Calculations on Zn₄PdLa₂Ge₃ (P4̄m2) with r²SCAN yield an electrons per atom (filled shells, Zn 3d) of 9.9, a band centre from the Fermi level (filled shells, Zn 3d) of -7.78 eV, an electrons per atom (filled shells, Ge 4s) of 1.5, a band centre from the Fermi level (filled shells, Ge 4s) of -9.04 eV, an electrons per atom (filled shells, Ge 4p) of 3.6 and a band centre from the Fermi level (filled shells, Ge 4p) of -3.13 eV.
Calculations on AlNaGe (P4/nmm) with r²SCAN yield an electrons per atom (filled shells, Al 3p) of 1.9, a band centre from the Fermi level (filled shells, Al 3p) of -4.93 eV, an electrons per atom (filled shells, Ge 4s) of 1.4, a band centre from the Fermi level (filled shells, Ge 4s) of -8.18 eV, an electrons per atom (filled shells, Ge 4p) of 3.4 and a band centre from the Fermi level (filled shells, Ge 4p) of -2.65 eV.
With HSE06, we obtain for BiFe2GaO6 (C2/c) a calculated band gap of 3.44 eV.
With r2SCAN+U, we obtain for MoTl₂LiF₆ (Fm3̄m) an effective density of valence states at 300 K of 1.8e+21 per cm³, a distance to the next valence band of its spin of 0.00 eV and a distance to the valence top of the other spin of 1.14 eV.
Calculations on Ni₂O₄B (Pnma) with r2SCAN+U yield an energy above hull of 10 meV/atom and a density of 5.01 g/cm³.
Calculations on K2NaUBr6 (P21/c) with HSE06 yield a sizes of the largest moments within atomic spheres (U) of 2.78 μB.
Calculations on CsReF₈ (cesium octafluororhenate(VII)) (P4/nmm) with r2SCAN shifted to the HSE06 gap yield a refractive index at 589 nm (across c) of 1.70 and a refractive index at 589 nm (along c) of 1.66.
Calculations on Au₄Ag₈Ge (Pm) with r²SCAN yield an electrons per atom (filled shells, Ag 4d) of 9.9, a band centre from the Fermi level (filled shells, Ag 4d) of -4.74 eV, an electrons per atom (filled shells, Au 5d) of 9.8, a band centre from the Fermi level (filled shells, Au 5d) of -4.37 eV, an electrons per atom (filled shells, Ge 4s) of 1.7 and a band centre from the Fermi level (filled shells, Ge 4s) of -8.44 eV.
With r²SCAN, we obtain for Rh₆CaGe₄ (P6̄m2) a mean Bader charge (Ca) of 1.42 e, a mean Bader charge (Rh) of -0.43 e and a mean Bader charge (Ge) of 0.30 e.
With r²SCAN, we obtain for BiCeSe₂F₂ (R3̄m) a distance to the next valence band of its spin of 0.75 eV and a distance to the valence top of the other spin of 0.76 eV.
Calculations on CuY₈Se₇ (Fm3̄m) with r²SCAN yield an interband ε2 (3 eV) of 3.2 and an interband ε2 (5 eV) of 6.9.
Calculations on Pt₄La₂SbAs₃ (P4̄m2) with r²SCAN yield a reflectance (450 nm) of 45 %, a reflectance (550 nm) of 47 %, a reflectance (633 nm) of 47 % and a reflectance (650 nm) of 47 %.